1. CoNiCu in P3m1, (11-20) surface, 4.9 Å film: DFT (PBE) workfunction 4.0 eV
2. C6MoSi2Ti3 in C2, no. 5, (100) surface, t_film = 14.5 Å: r²SCAN+D3(BJ) workfunction 3.8 eV
3. CaO4Zn3 in Amm2, no. 38, (010) surface, t_film = 7.8 Å: WC (remark: doubtful: the cell's symmetry or starting geometry may have kept it from a lower structure) workfunction 5.0 eV
4. NiCu3 in Pmmm, (110) surface, 4.2 Å film: DFT (r2SCAN) workfunction 4.9 eV
5. Cu5Ni2 in C2/m, no. 12, (100) surface, t_film = 8.2 Å: DFT (r2SCAN) workfunction 4.6 eV
6. AlCu in P-6m2, no. 187, (11-20) surface, t_film = 4.1 Å: vdW-DF-cx workfunction 4.1 eV
7. Rh3W in P6_3/mmc, no. 194, (0001) surface, t_film = 6.6 Å: DFT (PBE) workfunction 5.2 eV
8. α-titanium, (0001) surface, t_film = 18.6 Å: DFT-LDA workfunction 4.6 eV; vs lab value: work function = 4.45 eV (hcp, (0001) face)
9. HfPtSi in Pnma, no. 62, (010) surface, t_film = 7.8 Å: DFT (PBE) workfunction 4.5 eV
10. ISbTe2 in Pmma, no. 51, (001) surface, t_film = 5.7 Å: DFT (r2SCAN) workfunction 5.3 eV
11. Al3CoTaTi in Amm2, no. 38, (010) surface, t_film = 5.6 Å: DFT-LDA (remark: doubtful) workfunction 3.9 eV
12. HfTe2 in P-3m1, sheet, 2 layers: DFT (r2SCAN) workfunction 4.8 eV
13. Al2Cu in Immm, no. 71, (001) surface, t_film = 16.6 Å: RPBE workfunction 4.0 eV
14. Al4CuPt in I422, no. 97, (100) surface, t_film = 6.1 Å: DFT (PBE) workfunction 4.4 eV
15. COV2 in R-3m, no. 166, (11-20) surface, t_film = 4.4 Å: DFT (PBEsol) workfunction 4.1 eV
16. AsB3N2 in C2/m, no. 12, (100) surface, t_film = 10.8 Å: DFT-LDA workfunction 5.1 eV